First-principles data

amorphous phase of In-Ga-Zn-O with 1:3:6 cation stoichiometry, O atom (neighbours Ga at 1.83 Å (which has 4 O), Zn at 2.05 Å (5 O), Zn at 2.06 Å (4 O), In at 2.20 Å (6 O); 3.7 Å from the defect) at an O vacancy holding one H (charge +1; as H on metal; the missing O was bonded to 2 In, 1 Ga and 1 Zn; nearest metals In at 1.8 Å, Zn at 2.2 Å, Ga at 2.2 Å, In at 2.5 Å and Zn at 3.4 Å) | HSE06 ΔSCF on r²SCAN geometries (remark: not checked against measurements; a learned potential made the glass; includes a lasting rearrangement of the glass; without the cell's charged background, about 0.2 eV higher per unit of positive charge) | oxygen 1s core-level binding energy minus its mean value in the film without defects: 0.15 eV
hydroxylated α-Al2O3(0001) slab carrying 15.3 bridging OH groups per square nanometer of surface, O atom (in a molecule with no bond to the surface; bonded to C; accepting 3 H bonds from O) of intact adsorbed hexafluoroacetylacetone (enol), coverage 0.73 × 10¹⁴ cm⁻² | PBEsol ΔSCF on r²SCAN+rVV10 geometries (remark: not checked against measurements; at best metastable, as a reacted form is lower; less sure, as electrons probably drifted into a level that the hole pulls down; a charge-transfer final state, so the main line may lie higher) | core-level O 1s binding-energy shift (relative to O bonded to C in gaseous Hhfac): -1.64 eV